First-principles data

formula  symmetry  system  functional  result
ZrAuAl2  No. 123  Hg dopant on an Al site, 1-in-16 replacement  DFT-r2SCAN  density of states within about 0.4 eV of the Fermi level 0.389 states/eV per atom
MoP  No. 156  Al dopant on a Mo site, 1-in-18 replacement  r²SCAN+SOC  density of states within about 0.4 eV of the Fermi level 0.381 states/eV per atom
BaMgCuAs2  No. 119  -  DFT-PBEsol  density of states within about 0.4 eV of the Fermi level 0.430 states/eV per atom
Zr6VSb2  P31m  In substituting for Sb, 1 in 6  DFT-PBEsol  density of states within about 0.4 eV of the Fermi level 0.904 states/eV per atom
TaS2  R-3m  Pt substituting for Ta, 12.5% Pt  DFT-HSE06  density of states within about 0.4 eV of the Fermi level 0.388 states/eV per atom
Ca2BiSb  No. 160  -  DFT-HSE06  density of states within about 0.4 eV of the Fermi level 0.083 states/eV per atom
LiTl2TiCl6  R-3  Pb substituting for Tl, 1 in 8  DFT-PBEsol  density of states within about 0.4 eV of the Fermi level 0.400 states/eV per atom; spin polarisation near the Fermi level 99.11 %; net spin moment of the cell 5 μB; largest spin moment on one atom 1.044 μB
ZrTi5C6  No. 123  N dopant on a C site (site 3 of 4), 1-in-24 replacement  DFT-HSE06  density of states within about 0.4 eV of the Fermi level 0.109 states/eV per atom
Sc3Pd2In3  No. 189  -  vdW-DF2  density of states within about 0.4 eV of the Fermi level 0.627 states/eV per atom
Ti4SiN2  Cmcm  C substituting for N, 1 in 12  DFT-PBEsol  density of states within about 0.4 eV of the Fermi level 0.496 states/eV per atom
Ta3Mo3C4  No. 99  neutral missing Ta atom (site 2 of 3), 40-atom supercell  r²SCAN+SOC  density of states within about 0.4 eV of the Fermi level 0.453 states/eV per atom
Ta3Si5C8  P3m1  Nb substituting for Ta (site 1 of 3), 11.1% Nb  DFT-HSE06  density of states within about 0.4 eV of the Fermi level 0.216 states/eV per atom
CoNi8  No. 139  Ag dopant on a Ni site (next to 1 Co and 11 Ni), 1-in-24 replacement  DFT-r2SCAN  density of states within about 0.4 eV of the Fermi level 1.101 states/eV per atom; spin polarisation near the Fermi level -74.89 %; net spin moment of the cell 23.03 μB; largest spin moment on one atom 2.082 μB
Zr4P3S  No. 166  -  optB88-vdW  density of states within about 0.4 eV of the Fermi level 0.468 states/eV per atom
BaTeSe2  No. 99  K dopant on a Ba site, 1-in-8 replacement  DFT-HSE06  density of states within about 0.4 eV of the Fermi level 0.196 states/eV per atom
TaSnS4  P21/m  -  HSE06+D3(BJ)  density of states within about 0.4 eV of the Fermi level 0.187 states/eV per atom